DFT results

Task: estimate the PBEsol result for monoclinic AuZrAsO₅ (C2/c).
Answer: lowest optical phonon at the zone centre (negative if imaginary) -152.2 cm⁻¹, mean electronic relative permittivity 4.878 and long-wavelength refractive index (mean over directions) 2.209

Q: What does MACE-MPA-0 (machine-learned potential) give for rhombohedral SrNiAuZn (R3m)?
A: The lowest optical phonon at the zone centre (negative if imaginary) is 65.27 cm⁻¹.

Q: What does HSE06+D3 give for orthorhombic carbon diselenide (Cmce) (remark: doubtful: two programs disagree under rVV10)?
A: The volume is 33 Å³/atom.

Q: What does r2SCAN give for rhombohedral tantalum(II) oxide (R3̄m)?
A: The density of states within about 0.2 eV of the Fermi level is 0.404 states/eV per atom and the mean Fermi velocity is 8.165 10⁵ m/s.

Q: What does WC give for Rb2As2Cl3F5 (P1) (remark: doubtful: it includes the strain energy of another functional's geometry)?
A: The energy of mixing from RbAsF4 and RbAsCl4 in the C2 structure is 0.982 meV/atom.

Q: What does r2SCAN give for Mg3STe2 (P-3m1) (-1% biaxial strain in the (10-10) plane) (remark: without LO-TO splitting)?
A: The highest zone-center phonon is 311 cm-1.

Task: estimate the PET-OMat-S+D3(BJ) (machine-learned potential) result for trigonal CdHg₂ZnTe₄ (P3m1).
Answer: formation energy -0.2 eV/atom

Q: What does r2SCAN give for orthorhombic CaCdCu₄O₆ (Pmm2) (-1.5% biaxial strain in the (100) plane) (remark: doubtful: two programs disagree under PBEsol)?
A: The mean distance to the nearest neighbour is 1.926 Å and the shortest distance from Cu to its first shell of neighbours is 1.855 Å.